DFT results

At the RPBE//rev-vdW-DF2 level, AlH(CH3) adsorbed on Al-terminated θ-CuAl2(001) precovered with 2.2 Me-amd per nm² (1.83 nm² cell, Me-amd: N,N'-dimethylacetamidinate) (remark: the same calculation in rev-vdW-DF2 missed its lab check on clean surfaces; the layer has a lower arrangement that the search missed) shows an energy of formation from Al(s) and CH₄(g) of 0.45 eV.
At the rev-vdW-DF2 level, CH₃O(ads) on Mo(321) with an initial acetylacetonate coverage of 1.8 per nm² (1.67 nm² cell, acac: acetylacetonate) (remark: this method missed its lab check on clean surfaces; the layer has a lower arrangement that the search missed) shows a reaction energy to form it from the gases CH₄, H₂O and H₂ of -0.85 eV.
According to rev-vdW-DF2, atomic H on Si-precovered Ir(211) (3.7 Si/nm²) (1.09 nm² cell) (remark: this method missed its lab check on clean surfaces) has a formation energy referenced to gas-phase H₂ of -0.70 eV and a weakening of adsorption relative to the clean surface (positive if weaker) of 0.07 eV.
At the r2SCAN+rVV10//rev-vdW-DF2 level, CH3CH2O adsorbed on Rh(111) precovered with 9.9 F per nm² (1.01 nm² cell) (remark: the same calculation in rev-vdW-DF2 missed its lab check on clean surfaces; the slab's lower magnetic state isn't used) shows a reaction energy to form it from the gases CH₄, H₂O and H₂ of 1.16 eV and a weakening of adsorption relative to the clean surface (positive if weaker) of -0.03 eV.
According to optB88-vdW//rev-vdW-DF2, Al(dmap)(CH3) adsorbed on Al/Ni-terminated NiAl(110) precovered with 3.2 Al(CH3) per nm² (0.94 nm² cell, dmap: 1-dimethylamino-2-propoxide) (remark: the same calculation in rev-vdW-DF2 missed its lab check on clean surfaces) has a formation energy relative to Al(s), CH₄(g), H₂O(g), NH₃(g) and H₂(g) of 1.55 eV and a weakening of adsorption relative to the clean surface (positive if weaker) of 0.00 eV.